{"compound": "As4S3Te3", "space_group": "Cm", "system": "constrained to the Sb4S3Te3 lattice", "method": "rev-vdW-DF2", "remark": "doubtful: the gap is so narrow that the bands may be inverted", "hole mass (harmonic mean over directions) [m_e]": 0.703}
{"compound": "Ba3SSe2", "space_group": "P-3m1", "method": "TASK", "hole mass (harmonic mean over directions) [m_e]": 0.634}
{"compound": "Ca2Sb2O7", "space_group": "P21", "method": "HLE17", "remark": "doubtful", "hole mass (harmonic mean over directions) [m_e]": 3.569}
{"compound": "C8H18N2Te4", "space_group": "C2/m", "system": "at 2 GPa", "method": "revTPSS", "hole mass (harmonic mean over directions) [m_e]": 2.109}
{"compound": "Cd2Pb3S3Se2", "space_group": "Imm2", "system": "constrained to the Cd2Hg3S3Se2 lattice", "method": "r2SCAN", "hole mass (harmonic mean over directions) [m_e]": 1.316}
{"compound": "Na-Sr-Hg-Bi compound NaSrHgBi", "space_group": "F-43m", "system": "biaxially strained by -3% in the (001) plane", "method": "HSE03", "remark": "doubtful", "hole mass (harmonic mean over directions) [m_e]": 0.155}
{"compound": "yttrium vanadium oxide YVO4", "space_group": "I41/amd", "system": "biaxially strained by -2% in the (100) plane", "method": "SCAN+rVV10", "hole mass (harmonic mean over directions) [m_e]": 4.292}
{"compound": "C6Br6", "space_group": "P21/c", "system": "+0.75% biaxial strain in the (100) plane", "method": "r²SCAN+D3(BJ)", "hole mass (harmonic mean over directions) [m_e]": 2.062, "energy relative to the unstrained cell [meV/atom]": 0.131, "mean in-plane stress, positive in tension [GPa]": 0.167}